{"formula": "P21/c phase of ZrO2", "case": "clamped to the polar phase's (011) plane at +1% biaxial strain, in its own lowest orientation", "xc": "r2SCAN meta-GGA", "remark": "not checked against measurements", "energy relative to the polar Pca21 film [meV per formula unit]": 59.7}
{"formula": "Hf0.5Zr0.5O2 (polar orthorhombic Pca2₁) doped with Be on 3.12% of the cation sublattice and charge-balanced by vacancies on 1.56% of O sites", "case": "clamped to the polar phase's (001) plane at -2% biaxial strain, in its own lowest orientation, one quasi-random Zr16Hf15BeO63 cell", "xc": "DFT (PBEsol)", "remark": "not checked against measurements", "energy relative to the polar Pca21 film [meV per formula unit]": -23.7}